DFT results

Formula & Space group & Case & Method & Calculated band gap [eV] & experiment \\
\hline
AuInSc$_2$Se$_4$ & No. 10 & - & LDA & 0.0 & - \\
Hg$_2$Pb$_3$S$_3$Se$_2$ & No. 44 & - & r2SCAN & 0.0 & - \\
Al$_2$S$_3$ & No. 44 & - & WC & 2.0 & Al2S3 (wurtzite): band gap 4.1 eV (298 K) \\
CoMnNi$_2$ & No. 47 & -0.75% biaxial strain parallel to (001) & r2SCAN+rVV10 & 0.0 & - \\
Al$_4$As$_2$CdP$_2$S & No. 6 & -1.5% biaxial strain parallel to (001) & HSE06 & 2.0 & - \\
NbO$_4$Sb & No. 15 & - & HSE06 & 3.1 & NbO4Sb (Pna21): band gap 3.12 eV (powder) \\
CrRbSe$_2$ & No. 166 & parallel magnetic moments & AM05 & 0.8 & - \\
CrO$_{12}$W$_3$ & No. 8 & - & HSE06 & 2.3 & - \\
I$_3$OP & No. 31 & - & DD-PBE0 & 4.2 & - \\
Pt$_4$S$_7$Se$_3$Zr & No. 156 & -0.8% biaxial strain parallel to (0001) & rev-vdW-DF2 & 0.0 & - \\
elpasolite AgBiBr$_6$Cs$_2$ & - & -1.2% biaxial strain parallel to (001) & HSE06@PBE & 2.0 & unstrained AgBiBr6Cs2 (double perovskite, Fm-3m): band gap 1.9 eV \\
FeB2 & Pmmn & - & HSE06 & 0.0 & - \\